* defect complex of an oxygen vacancy and an added hydrogen atom near the a-ZrO2/a-Al2O3 heterointerface, 0.9 Å deep in a-Al2O3, measured from interface 1: HSE (remark: one site in one model; shallow levels aren't counted; the passivant doesn't stay bonded at the defect; a nearby site is lower; a lower state of another sort isn't counted; includes a wider rearrangement of the stack; its depth differs with its charge) stable defect charge at EF − EV = 0, with EV that of a-ZrO2 3 e, q(EF = E_CBM), a-ZrO2 0.00 e